Simulation summary

formula  space group  system  functional  remark  result
indium gallium zinc oxide  No. 10  vacancy on the Ga sublattice complexed with W replacing In, Ga and Zn ordered in rows, charge +1, spin 1/2, on the In site with 6 O at a mean 2.19 Å, about C1 symmetry, nucleus: In with 6 O at 2.14 to 2.21 Å, 4.85 Å from the atom with the most spin  DD-PBE0 on HSE06 geometries  not fully relaxed  quadrupole coupling eQVzz/h of ¹¹⁵In 207 MHz; net spin on the atom (in its Voronoi cell) 0.000 electrons
the gas-phase reaction HfCpCl3 + Si(OH)(OSiH3)3 → Hf(OSi(OSiH3)3)Cl3 + CpH  -  second reactant: a molecular model of a lone silanol; surface modeled: silica  PW6B95-D3(BJ)//ωB97X-D3(BJ)  not checked against measurements  reaction enthalpy at 298 K 5.9 kJ/mol
Ge  P63/mmc  In on Ge's site at the I3 (T2) stacking fault on (0001), charge -1  r²SCAN (VASP)  not checked against measurements  segregation energy (on the site nearest the fault plane, negative if bound) 0.004 eV
a-Si₂N₂O  -  reaction Si-N + NH3 → Si-NH2 + H-N of one molecule with one Si-N bond, on average for 3 bonds taken as representative  rev-vdW-DF2 on r²SCAN+rVV10 geometries  the same calculation in r2SCAN+rVV10 missed its lab check on reaction energies; a learned potential made the glass; at some sites the attacked bond doesn't fully break  reaction energy (from the free gas and the empty glass, negative if favourable) 1.67 eV
the 180° domain wall on (100) in tetragonal PbTiO3  -  held at its room-temperature lattice  GGA-PBEsol  not checked against measurements  wall energy 173.1 mJ/m²; barrier for the whole wall to move one step 94.4 mJ/m²; change in polarization across the wall 183.8 μC/cm²
nickel monosilicide  No. 62  randomly distributed substitutional Si on Ni sites, 6.2 defects per 100 lattice sites, i.e. 12% of the Ni sublattice  GGA-PBEsol  a cell changed shape, which a film might not allow  density 5.58 g/cm³; volume change from the perfect crystal with as many sites (uncertain by 0.5 points or more) 4.2 %
the aqueous oxidation of the Si-H bond of Si(GeH3)2F-H (a cluster model of SiGe) by peracetic acid  -  3 further explicit waters, etchant at 1 mol/L, multistep oxidation  ωB97M-V/SMD//B3LYP-D4  this method missed its lab check  Gibbs energy of the reactant complex relative to the separated reactants (25 °C) 21.6 kJ/mol; Gibbs energy of the first transition state relative to the separated reactants (Si-O forms and 2 H transfers, 25 °C) 45.2 kJ/mol; Gibbs energy of the intermediate relative to the separated reactants (adduct, 25 °C) 41.0 kJ/mol; Gibbs energy of the second transition state relative to the separated reactants (H-O forms, Si-H breaks, O-O breaks and H transfer, 25 °C) 92.2 kJ/mol; Gibbs energy of the product complex relative to the separated reactants (25 °C) -421.8 kJ/mol
amorphous indium gallium zinc oxide with an atomic ratio of In:Ga:Zn = 2:2:1  -  Ga atom (bonded to 4 O; 3.01 Å from the defect) at interstitial H (charge +1; as a hydroxyl; nearest metals Ga at 2.4 Å, Zn at 2.6 Å, In at 2.7 Å, Ga at 2.8 Å and In at 2.9 Å)  HSE06 on r²SCAN geometries  such values missed their lab check; a learned potential made the glass  quadrupole coupling C_Q of ⁷¹Ga 25.5 MHz